Simulation summary

Compound & Symmetry & Case & Theory & Remark & Result \\
\hline
Ba2LaZrO6 & C2/m & -2.4% uniaxial strain along [010], other dimensions held & optB88-vdW & - & near-Fermi-level density of states (DOS, window half-width ≈ 0.2 eV) 1.012 states/eV per atom \\
ordered Mg0.25Zn1.75Ge & P-43m & - & r2SCAN & doubtful: the cell and its end members may not have kept one structure & formation energy referenced to the Fm-3m phases of Mg2Ge and Zn2Ge 2.006 meV/atom \\